Calculations on a hydrogen dopant on an oxygen site in B1 magnesium oxide (charge state +1, free-carrier scattering neglected, defect concentration 1 × 10²⁰ cm⁻³, T = 300 K, RTA) with PBEsol (partly with r2SCAN force constants) + T-matrix and Boltzmann transport (remark: the same calculation in r2SCAN missed its lab check on dopants that give free carriers; the defect's scattering is probably a little low) yield a frequency below which phonons carry 50% of the heat of 6.1 THz and a phonon MFP Λ at κ<sub>cum</sub>/κ<sub>L</sub> = 50% of 36 nm. With r2SCAN + T-matrix and Boltzmann transport, we obtain for a lanthanum dopant on a gallium site in indium gallium zinc oxide (space group R3m) (chemically ordered cell with 1 × 10²⁰ neutral defects per cm³, at 300 K within the relaxation time approximation) (remark: this method missed its lab check; the real, disordered material conducts heat much less well) a frequency below which phonons carry 50% of the heat of 1.3 THz and a phonon MFP Λ at κ<sub>cum</sub>/κ<sub>L</sub> = 50% of 260 nm.